DFT results

PBEsol gives Ta2MoAl8Ni in P3m1 a ΔHf of -0.25 eV atom⁻¹.

PBEsol predicts that monoclinic Sc₄GeSe₃ in P2/c has a ΔHf of -1.53 eV atom⁻¹.

SG4 predicts that tetragonal MgScRhPt in P-42m has a ΔHf of -0.88 eV atom⁻¹.

HSE06 predicts that HfNb2P in Cmcm (remark: doubtful: it includes the strain energy of another functional's geometry) has a ΔHf of -0.93 eV atom⁻¹.

MACE-MPA-0 (machine-learned potential) gives V3CrC4 in P4/mmm a ΔHf of -0.33 eV atom⁻¹.

r2SCAN gives TiBi2AlO6 in R3 a ΔHf of -2.19 eV atom⁻¹.

PBEsol predicts that tetragonal Cu₂MnSiSe₄ in I-42m has a ΔHf of -0.29 eV atom⁻¹.

optB88-vdW predicts that tetragonal Hf₅Zn₂Al in I4/mmm (remark: doubtful: it includes the strain energy of another functional's geometry) has a ΔHf of -0.22 eV atom⁻¹.

r2SCAN gives orthorhombic Cr₂Ru₃Rh₃Zn₄ in Pmmm (remark: doubtful: it includes the strain energy of another functional's geometry) a ΔHf of -0.12 eV atom⁻¹.

SCAN gives monoclinic AgAu₆In₂ in C2/m (remark: doubtful: it includes the strain energy of another functional's geometry) a ΔHf of -0.15 eV atom⁻¹.

HSE06 gives tetragonal Mg₂HfTiIr₂Zn₂ in P-4m2 a ΔHf of -0.52 eV atom⁻¹.

PBEsol gives trigonal NaHg₂LaP₂ in P-3m1 a ΔHf of -0.44 eV atom⁻¹.

PET-OMAD-S (machine-learned potential) gives orthorhombic TaNb₂WSe₈ in Imm2 (remark: doubtful: it includes the strain energy of another functional's geometry) a ΔHf of -0.80 eV atom⁻¹.

vdW-DF-cx predicts that Ta7Si in I4/mmm (remark: doubtful: it includes the strain energy of another functional's geometry) has a ΔHf of -0.05 eV atom⁻¹.

r2SCAN gives hexagonal CaLaScCu₆ in P6/mmm a ΔHf of -0.10 eV atom⁻¹.

LDA gives orthorhombic W₃MoSe₆Te₂ in Pmm2 (remark: doubtful: it includes the strain energy of another functional's geometry) a ΔHf of -0.49 eV atom⁻¹.

PBEsol gives monoclinic Sr₂Ag₂Bi₂Se₃S₃ in Pm a ΔHf of -0.86 eV atom⁻¹.

vdW-DF-cx predicts that monoclinic VWO₅ in C2/c (remark: doubtful: it includes the strain energy of another functional's geometry) has a ΔHf of -2.37 eV atom⁻¹.

HSE06 predicts that Pd5Cu4 in I4/mmm has a ΔHf of -0.16 eV atom⁻¹.

PET-OMat-S (machine-learned potential) predicts that orthorhombic YCo₂In in Pmma has a ΔHf of -0.26 eV atom⁻¹.

r2SCAN gives trigonal Cs₂PdNiH₆ in P-3m1 a ΔHf of -0.25 eV atom⁻¹.

r2SCAN gives MgTaAg6 in P4/mmm a ΔHf of 0.25 eV atom⁻¹.

HSE06 predicts that rhombohedral CrSb₂Se₆ in R3 (remark: doubtful: it includes the strain energy of another functional's geometry) has a ΔHf of -0.22 eV atom⁻¹.

HSE06+D3(BJ) predicts that hexagonal Ta₂WTiSe₈ in P-6m2 (remark: doubtful: it includes the strain energy of another functional's geometry) has a ΔHf of -0.88 eV atom⁻¹.

r2SCAN predicts that orthorhombic ZrTaTi₂Si₄ in Pmmm has a ΔHf of -0.44 eV atom⁻¹.

PBEsol predicts that tetragonal Hf₂Ir₂Co₂InZn in P-4m2 has a ΔHf of -0.47 eV atom⁻¹.

r2SCAN+D3(BJ) gives tetragonal TaNbSe in I4mm a ΔHf of -0.60 eV atom⁻¹.

PBEsol gives hexagonal Nb₂Ir₃Co₃ in P-6m2 a ΔHf of -0.40 eV atom⁻¹.

r2SCAN predicts that tetragonal TiRhCoIn in I-4m2 (remark: doubtful: it includes the strain energy of another functional's geometry) has a ΔHf of -0.53 eV atom⁻¹.

r2SCAN predicts that TlSeO2F in P21/m has a ΔHf of -1.21 eV atom⁻¹.

r2SCAN gives orthorhombic Ca₂VO₃ in Immm a ΔHf of -2.88 eV atom⁻¹.

PET-MAD-S 1.6 (machine-learned potential) predicts that trigonal Sr₅PbSe₆ in P-31m has a ΔHf of -2.03 eV atom⁻¹.